Computed values

PBEsol gives Mg4STe3 (R3m) a ΔEf of -0.9 eV atom⁻¹.
PBEsol predicts that RbIrSe2 (R-3m, rhombohedral) (cell parameters taken from KIrSe2) (remark: without LO-TO splitting) has an ω_max(Γ) of 226 cm⁻¹.
r2SCAN+rVV10 predicts that Ru2PdPtO8 (Immm, orthorhombic) has a mean atomic volume of 11 Å3/atom.
LDA gives HgZn2In2O6 (R3m, rhombohedral) (remark: doubtful: it includes the strain energy of another functional's geometry) a ΔEf of -1.4 eV atom⁻¹.
r2SCAN predicts that Zr2MoAu (P4/mmm, tetragonal) (sheared by +2.25% between the [100] and [001] axes) has a mean distance to the closest neighbouring atom of 2.869 angstrom, a smallest first-neighbour distance of zirconium of 2.836 angstrom and a longest Zr–X distance (X = first-shell neighbor) of 3.479 angstrom.
r2SCAN+SOC gives SrCaNI (P-3m1, trigonal) a mean atomic volume of 25 Å3/atom.
HISS gives VMnFeSn (F-43m, cubic) a Hill-averaged shear modulus GH of 155.8 GPa, an aggregate Young's modulus Y (VRH) of 384.5 GPa, a C11 of 439.3 GPa, a C12 of 141.5 GPa, a C44 of 160.6 GPa and a Poisson's ratio νH in the Hill approximation of 0.234.
HSE06 predicts that Ba2VO4 (I4/mmm, tetragonal) has a lowest ω_opt(Γ) (< 0 if imaginary) of -103.5 cm⁻¹.